PET-OMAD-S (machine-learned potential) run on HfTiC2 (R-3m), neutral Ti-on-Hf antisite, 28-atom cell, from the pure elements finished: defect formation energy = 0.23 eV
PBEsol run on CdBe4S3Se2 (R3m), (11-20) surface, 7.2 Å film finished: calculated smallest direct gap = 2.743 eV
HSE06@PBE run on Mo₄SSe₇ (R3m), isolated sheet, 1L nanosheet (remark: doubtful) finished: ionization energy = 5.36 eV
PBE run on AlGaN₄Sc₂ (P3m1), neutral nitrogen interstitial (Nᵢ), cell size N_atoms = 32 finished: net spin moment of the cell = 1 μB, largest spin moment on one atom = 0.393 μB
r2SCAN run on InN₂Sc (P4/mmm), nitrogen-site sulfur (S_N) (next to 2 In and 4 Sc), 1 out of 16 (remark: doubtful) finished: net spin moment of the cell = 0.259 μB, largest spin moment on one atom = 0.017 μB
PBEsol run on O₈SiTi₃ (C222) finished: mean distance from Si to its 6 nearest neighbours = 1.801 Å
PBEsol run on N₆NbTi₅ (C2/m), (100) face, 4.5 Å thick layer finished: work function = 3.34 eV
PBEsol run on PtS₂ (P-3m1), isolated sheet, 1L nanosheet finished: mean electron mass = 0.38 m_e